DFT results

bare W(110) versus amorphous SiO2 with 4.1 OH per nm², initial uptake of dichlorobis(cyclopentadienyl)hafnium after the inhibitor (dimethylamino)trimethylsilane (100 Pa; a full layer wherever it stays), precursor at 10 Pa by transition-state theory on optB88-vdW//r2SCAN+rVV10 (no better than guessing on published processes) (remark: r2SCAN+rVV10 missed its lab check on sticking probabilities; first steps on ideal surfaces, not a film's selectivity; one patch of a glass that a learned potential made; the reference surface relaxed to a lower form; the slab has a lower form; this approach missed its lab check on selectivity; uptake on SiO2 may be too high; uptake on W(110) is rough) => base-10 logarithm of the uptake rate on W(110) relative to SiO<sub>2</sub> at 150 °C 23.3, base-10 logarithm of the uptake rate on W(110) relative to SiO<sub>2</sub> at 250 °C 19.1